- rhombohedral AlCo3Sc2 (R-3m, No. 166): G0W0@r²SCAN τ_e at 2 eV (G₀W₀) 3.5 fs, hot-electron inelastic mean free path at 2 eV calculated with G0W0 0.8 nm, hot-electron inelastic mean free path at 5 eV calculated with G0W0 0.32 nm, inelastic lifetime τ of 2 eV holes in the G0W0 approximation 4.5 fs, hot-hole inelastic mean free path λ_h at 2 eV from one-shot GW 0.6 nm
- orthorhombic Zr2HfO (Pnna, No. 52): G0W0@r²SCAN τ_e at 2 eV (G₀W₀) 5.2 fs, hot-electron inelastic mean free path at 2 eV calculated with G0W0 1.3 nm, hot-electron inelastic mean free path at 5 eV calculated with G0W0 0.3 nm, inelastic lifetime τ of 2 eV holes in the G0W0 approximation 3.4 fs, hot-hole inelastic mean free path λ_h at 2 eV from one-shot GW 0.6 nm
- hexagonal TiHf2N (P63/mmc, No. 194), start: r²SCAN: G0W0@r²SCAN τ_e at 2 eV (G₀W₀) 3.1 fs, hot-electron inelastic mean free path at 2 eV calculated with G0W0 1.1 nm, inelastic lifetime τ of 2 eV holes in the G0W0 approximation 2.0 fs, hot-hole inelastic mean free path λ_h at 2 eV from one-shot GW 0.58 nm, hot-electron inelastic mean free path at 5 eV calculated with G0W0 0.6 nm
- D019 Ti3Ga (P63/mmc): G0W0@r²SCAN τ_e at 2 eV (G₀W₀) 3.5 fs, hot-electron inelastic mean free path at 2 eV calculated with G0W0 0.8 nm, hot-electron inelastic mean free path at 5 eV calculated with G0W0 0.3 nm, inelastic lifetime τ of 2 eV holes in the G0W0 approximation 2.9 fs, hot-hole inelastic mean free path λ_h at 2 eV from one-shot GW 0.6 nm
- orthorhombic RuSc3C4 (Immm, No. 71): G0W0@r²SCAN τ_e at 2 eV (G₀W₀) 6.4 fs, hot-electron inelastic mean free path at 2 eV calculated with G0W0 1.83 nm, hot-electron inelastic mean free path at 5 eV calculated with G0W0 0.5 nm, inelastic lifetime τ of 2 eV holes in the G0W0 approximation 5.0 fs, hot-hole inelastic mean free path λ_h at 2 eV from one-shot GW 2.0 nm
- WOsB2 (Amm2): G0W0@r²SCAN τ_e at 2 eV (G₀W₀) 6.42 fs, hot-electron inelastic mean free path at 2 eV calculated with G0W0 3.9 nm, hot-electron inelastic mean free path at 5 eV calculated with G0W0 1.1 nm, inelastic lifetime τ of 2 eV holes in the G0W0 approximation 5.2 fs, hot-hole inelastic mean free path λ_h at 2 eV from one-shot GW 2.6 nm
- orthorhombic Nb3S2 (Pnma, No. 62), start: r²SCAN: G0W0@r²SCAN τ_e at 2 eV (G₀W₀) 6.4 fs, hot-electron inelastic mean free path at 2 eV calculated with G0W0 1.7 nm, inelastic lifetime τ of 2 eV holes in the G0W0 approximation 5.6 fs, hot-hole inelastic mean free path λ_h at 2 eV from one-shot GW 1.0 nm, hot-electron inelastic mean free path at 5 eV calculated with G0W0 0.5 nm
- rhombohedral NbHf3N4 (R-3m, No. 166): G0W0@r²SCAN τ_e at 2 eV (G₀W₀) 6.5 fs, hot-electron inelastic mean free path at 2 eV calculated with G0W0 3.7 nm, hot-electron inelastic mean free path at 5 eV calculated with G0W0 0.8 nm, inelastic lifetime τ of 2 eV holes in the G0W0 approximation 5.4 fs, hot-hole inelastic mean free path λ_h at 2 eV from one-shot GW 4.5 nm
- orthorhombic Ta2YN4 (Cmcm, No. 63): G0W0@r²SCAN τ_e at 2 eV (G₀W₀) 4.4 fs, hot-electron inelastic mean free path at 2 eV calculated with G0W0 1.3 nm, hot-electron inelastic mean free path at 5 eV calculated with G0W0 1.1 nm, inelastic lifetime τ of 2 eV holes in the G0W0 approximation 12.1 fs, hot-hole inelastic mean free path λ_h at 2 eV from one-shot GW 3.8 nm
- tetragonal AlAg2Pd2 (I4/mmm, No. 139): G0W0@r²SCAN τ_e at 2 eV (G₀W₀) 12.0 fs, hot-electron inelastic mean free path at 2 eV calculated with G0W0 14.6 nm, hot-electron inelastic mean free path at 5 eV calculated with G0W0 3.34 nm, inelastic lifetime τ of 2 eV holes in the G0W0 approximation 16.0 fs, hot-hole inelastic mean free path λ_h at 2 eV from one-shot GW 5.5 nm
- ε-InNi (P6/mmm, No. 191): G0W0@r²SCAN τ_e at 2 eV (G₀W₀) 8.3 fs, hot-electron inelastic mean free path at 2 eV calculated with G0W0 6.7 nm, hot-electron inelastic mean free path at 5 eV calculated with G0W0 2.3 nm, inelastic lifetime τ of 2 eV holes in the G0W0 approximation 3.1 fs, hot-hole inelastic mean free path λ_h at 2 eV from one-shot GW 0.4 nm
- hexagonal AgMg3 (P63/mmc, No. 194): G0W0@r²SCAN τ_e at 2 eV (G₀W₀) 11.4 fs, hot-electron inelastic mean free path at 2 eV calculated with G0W0 11.5 nm, hot-electron inelastic mean free path at 5 eV calculated with G0W0 2.1 nm, inelastic lifetime τ of 2 eV holes in the G0W0 approximation 6.3 fs, hot-hole inelastic mean free path λ_h at 2 eV from one-shot GW 6.8 nm